DFT results

HSE06 predicts that a (110) thin film of AgPd2Sb (about 9 Å thick (on the ordered crystal's own axes), with Cu for the outermost Ag) has a work function φ of 4.7 eV.

r2SCAN gives a (10-10) film of CaHgSn (about 8 Å thick, with Ag for the outermost Hg) a work function φ of 4.4 eV.